Calculated properties

* Ga8P7N (No. 225): DFT-PBE (remark: doubtful: the cell and its end members may not have kept one structure) mixing enthalpy with respect to Fm-3m GaN and Fm-3m GaP 85.85 meV per atom
* Ga8P5N3 (No. 139): RPBE (remark: doubtful: it includes the strain energy of another functional's geometry) mixing enthalpy with respect to Fm-3m GaN and Fm-3m GaP 279.0 meV per atom